Y2GeSb, slab cut parallel to the (001) plane, approximately 8 Å thick, indexed in the unit cell of the ordered structure by DFT (PBEsol) -> length of lattice vector a 4.335 Å, lattice parameter b 22.89 Å, average nearest-neighbor distance 2.869 Å, thickness between the outermost atoms 6.845 Å
Ga4As3Sb (I-42m) by r2SCAN meta-GGA -> length of lattice vector a 5.786 Å, c-axis lattice parameter 11.55 Å